Computed values

Compound, Symmetry, System, measured, Method, Ionisation energy [eV]
BaAu2PbO4, C2/m, "(010)-oriented surface, 3.8 Å film", -, GGA-PBE, 5.42
Si5C3Ge2, C2, "(100)-oriented surface, 15.3 Å film", -, GGA-PBEsol, 4.72
β-InSe, P63/mmc, "sheet, 3 layers", -, DFT-LDA, 5.74
ordered InTe0.5Se0.5, Cm, "atomically thin sheet, 2 layers", -, DFT-LDA, 5.30
Hf3SnS6Se2, -, atomically thin sheet, -, r²SCAN, 6.49
hexagonal Na3Sb, P63/mmc, "(0001) surface, 19.1 Å film", "Na3Sb (P63/mmc): ionisation energy = 3.1 eV (film, effective photoemission threshold of photocathode)", HSE06@PBE, 3.13
Ge3Si, P3m1, "(11-20) surface, 12.0 Å film, hydrogen-capped", -, optB86b-vdW, 4.56
Hf2TiSnS8, Cm, "atomically thin sheet, 1 layer", -, vdW-DF-cx, 6.40